CaAlAtO₆ (space group P3̄1c)
functional: r2SCAN shifted to the HSE06 gap
ordinary-ray index of refraction at a wavelength of 589 nm: 2.11
c-axis refractive index at 589 nm: 1.92

MnSb₂S₄ (space group C2/m)
functional: r2SCAN+rVV10 shifted to the HSE06 gap
n (λ = 589 nm, E at 51° to a): 2.93
refractive index n for 589 nm light polarised at 33° to the c axis: 3.35
refractive index at 589 nm nearly normal to the ac plane: 3.39